Within LDA, a (001) slab of HgTl₂SiTe₄ (I4̄2m, tetragonal) (14.0 Å slab) is found to have a work function φ of 5.22 eV.